Calculated properties

Within r2SCAN+D4, C2H5OCl [P21] is found to have a formation energy per atom of -0.22 eV atom⁻¹.

Within PBE, Pr2NCl3 [Ibam, #72] is found to have a formation energy per atom of -2.08 eV atom⁻¹.

La2TeI2 [P-3m1, #164] was studied in vdW-DF-cx, where its formation energy per atom equals -1.52 eV atom⁻¹.

Li2AgVO4 [I-42m, #121] was studied in r2SCAN+rVV10, where its formation energy per atom equals -2.11 eV atom⁻¹.

Within r2SCAN, LiNi4O8 [Cm, #8] is found to have a formation energy per atom of -1.07 eV atom⁻¹.

BaCaSiO4 [P3m1, #156] was studied in r2SCAN, where its formation energy per atom equals -3.25 eV atom⁻¹.

Ti5WSi4 [P4/mnc, #128] (without spin polarization) was studied in r2SCAN, where its formation energy per atom equals -0.76 eV atom⁻¹.

Bi2VO5 [Imm2] was studied in r2SCAN+U, where its formation energy per atom equals -1.73 eV atom⁻¹.

RbTaO3 [Amm2, #38] was studied in PBEsol, where its formation energy per atom equals -2.66 eV atom⁻¹.

W4Mo4C3 [P2/m, #10] was studied in r2SCAN, where its formation energy per atom equals 0.01 eV atom⁻¹.

Within r2SCAN+U, Mn2Fe2O5F3 [Amm2, #38] is found to have a formation energy per atom of -2.06 eV atom⁻¹.

TiMoN2 [P63/mmc] (no spin) was studied in r2SCAN, where its formation energy per atom equals -1.12 eV atom⁻¹.

Within r2SCAN, VNiB [Cmcm, #63] is found to have a formation energy per atom of -0.58 eV atom⁻¹.

Within r2SCAN, BaTaNbO6 [P-6c2] is found to have a formation energy per atom of -3.19 eV atom⁻¹.

VReO6 [P1, #1] was studied in r2SCAN+rVV10, where its formation energy per atom equals -2.00 eV atom⁻¹.

HfIr [Pnma, #62] was studied in r2SCAN, where its formation energy per atom equals -1.00 eV atom⁻¹. In the lab, HfIr (phase not stated) shows a formation enthalpy of -196.1 kJ/mol (crystal structure not reported).

Within PBE0, Rb2Ba(CO3)2 [R-3m] is found to have a formation energy per atom of -2.04 eV atom⁻¹.

Within r2SCAN, V3GaN [I4mm] is found to have a formation energy per atom of -0.58 eV atom⁻¹.

Within r2SCAN+rVV10, CsOsTeO6 [P4_122, #91] is found to have a formation energy per atom of -1.38 eV atom⁻¹.

Within r2SCAN+rVV10, YTeI [Pmmn, #59] is found to have a formation energy per atom of -1.65 eV atom⁻¹.

Tc3O8 [Cmmm, #65] was studied in r2SCAN, where its formation energy per atom equals -1.49 eV atom⁻¹.

Within r2SCAN+rVV10, Cs2Co2O5 [R-3m, #166] is found to have a formation energy per atom of -1.34 eV atom⁻¹.

LiC3I [P-1, #2] was studied in r2SCAN+rVV10, where its formation energy per atom equals -0.51 eV atom⁻¹.

Zr4Cd2In [Cmmm, #65] was studied in r2SCAN, where its formation energy per atom equals -0.21 eV atom⁻¹.